DFT results

Task: estimate the r²SCAN+rVV10 result for CaTl₂Te₂ in P3̄m1.
Answer: formation energy -0.93 eV per atom

Q: What does r²SCAN+rVV10 give for SiSeS in P2₁/c?
A: The formation energy is -0.62 eV per atom.

Task: estimate the r²SCAN+rVV10 result for Ra₂Ba₂O₇ in Pmma.
Answer: formation energy -2.20 eV per atom

Q: What does r2SCAN give for Zn24S23 in Cm?
A: The formation energy is -0.92 eV per atom.

Task: estimate the r2SCAN result for ThY₂CsAs₂Te₂ in R3̄m.
Answer: formation energy -1.65 eV per atom

Task: estimate the r2SCAN result for W₂CuO₆ in R32.
Answer: formation energy -1.94 eV per atom

Q: What does r2SCAN give for BiO2 in P21?
A: The formation energy is -1.04 eV per atom.

Task: estimate the r2SCAN result for Mg2PtIn in P63/mmc.
Answer: formation energy -0.61 eV per atom

Q: What does r²SCAN+rVV10 give for RbSbO₃ in R3̄?
A: The formation energy is -1.80 eV per atom.

Q: What does r²SCAN+rVV10 give for ScCr5Te9 in P6322?
A: The formation energy is -0.53 eV per atom.

Q: What does r2SCAN give for V3Ge2C2 in P63/mmc (no spin)?
A: The formation energy is -0.41 eV per atom.

Q: What does r²SCAN+rVV10 give for NbKSe₂ in P6₃/mmc?
A: The formation energy is -1.20 eV per atom.

Task: estimate the r2SCAN result for Sc6Ni13Pt3Si7 in R3m.
Answer: formation energy -0.82 eV per atom

Q: What does r2SCAN give for Ba₂Sc₂B₄O₁₁ in C2/c?
A: The formation energy is -3.13 eV per atom.

Q: What does r²SCAN+U give for RhFe₃Zn₂O₈ in P4₃32?
A: The formation energy is -1.60 eV per atom.

Task: estimate the r²SCAN+rVV10 result for Be₃MgSe₃S in Pm.
Answer: formation energy -1.09 eV per atom

Task: estimate the r2SCAN result for Zr₃Sc₇Na₃S₁₅ in Cm.
Answer: formation energy -1.98 eV per atom

Q: What does r2SCAN give for Pd₄YLaBa₂ in Pm?
A: The formation energy is -0.72 eV per atom.

Q: What does r2SCAN give for NbHfO₄ in C2/c?
A: The formation energy is -3.23 eV per atom.

Task: estimate the r2SCAN result for CuRu₈ in P3̄m1.
Answer: formation energy 0.04 eV per atom

Task: estimate the r2SCAN result for Zr₅CTe₃ in P6₃/mcm (no spin).
Answer: formation energy -0.77 eV per atom

Task: estimate the r²SCAN+rVV10 result for Zr₆KC₄Te₄ in P2/m.
Answer: formation energy -0.99 eV per atom

Task: estimate the r2SCAN result for PbO2 in P-3m1.
Answer: formation energy -0.82 eV per atom
When PbO2 (P42/mnm) is measured, the formation enthalpy is -274 kJ/mol (298 K).

Q: What does r2SCAN give for LaY5HgN6 in P4/nmm?
A: The formation energy is -1.72 eV per atom.

Task: estimate the r2SCAN result for anti-bixbyite Zn₃N₂ (no spin).
Answer: formation energy -0.03 eV per atom
In experiments on Zn3N2 (cubic D5_3 type, Ia-3), the formation enthalpy is -22.2 kJ/mol, or -0.046 eV/atom (298 K).

Task: estimate the r2SCAN result for Ir₂FeLi in I4/mmm (no spin).
Answer: formation energy 0.22 eV per atom

Task: estimate the HSE06 result for Sn₂TiO₆ in P4̄2₁m.
Answer: formation energy -2.17 eV per atom

Task: estimate the r2SCAN result for ZrPtIn in F-43m.
Answer: formation energy -0.87 eV per atom

Task: estimate the r2SCAN result for ScPt2 in I41/amd.
Answer: formation energy -1.22 eV per atom

Q: What does r2SCAN give for AlOs₄Si₃ in Im3̄m?
A: The formation energy is -0.40 eV per atom.

Q: What does r2SCAN give for ordered Ba₁.₅Sr₀.₅ZrNbO₆ in P3̄?
A: The formation energy is -3.24 eV per atom.

Task: estimate the r²SCAN+rVV10 result for Mg2Al2Si6C7O3 in P-3m1.
Answer: formation energy -1.08 eV per atom